Computed values

| Compound | Space group | System | Theory | Computed energy gap [eV] |
|---|---|---|---|---|
| PbSnPF | Amm2 | at 1 GPa | r2SCAN | 0.00 |
| InCuSe | Pma2 | - | HSE06 | 0.00 |
| scheelite-type strontium molybdate(VI) | - | shear strain of +3% between the [001] and [110] directions | r2SCAN+rVV10 | 4.14 |
| monoclinic GaAlNAs | Cm | ordered Cm structure with 50% unlike-atom pairs | TPSS | 0.00 |
| rhombohedral BaGeF6 (barium fluorogermanate) | R-3m | biaxial ε∥ = +1.6%, (0001) plane | PBE | 5.51 |
| Dion–Jacobson layered perovskite CsLaNb2O7 | - | ε_[100] = -1%, uniaxial | HSE06@PBE | 3.49 |
| Ge2Sc2Te5 | P-3m1 | +3% uniaxial strain along [1-100] | LDA | 0.66 |
| trigonal WRe3S2Se6 | P3m1 | - | LDA | 0.00 |
| orthorhombic RuCoIrTiSi8 | Pmm2 | in the unit cell of RuCoIrNiSi8 | RPBE | 0.00 |
| rhombohedral Zr3Sn3N8 | R3 | - | HSE06@PBE | 2.02 |
| cubic ordered Sn0.375Si0.625 | P-43m | ε_[111] = +2.4%, uniaxial | GW (G0W0@PBEsol) | 0.64 |
| monoclinic MnFe3 | P2/m | shear strain of +3.38% between the [001] and [010] directions | LDA (VWN) | 0.00 |